Simulation summary

## S2 Se2 Sn1 Ta1 in P2/m
PBE+D3(BJ) results
mean interlayer distance: 5.787 Å